DFT results

Task: estimate the transition-state theory on HSE06-D3(BJ)//r2SCAN+rVV10 (no better than guessing on published processes) result for the initial uptake of Si3H8 with no inhibitor on H-passivated Si(110) surface, one H on each outermost Si atom, against amorphous SiO2 with an OH density of 4.1 per nm² (at 10 Pa precursor) (remark: r2SCAN+rVV10 missed its lab check on sticking probabilities; first steps on ideal surfaces, not a film's selectivity; one patch of a glass that a learned potential made; the slab has a lower form; this approach missed its lab check on selectivity).
Answer: log10 of the uptake rate on H-terminated Si(110) over that on SiO2 (400 °C) -7.2, log10 of the uptake rate on H-terminated Si(110) over that on SiO2 (500 °C) -6.2 and log10 of the uptake rate on H-terminated Si(110) over that on SiO2 (600 °C) -5.4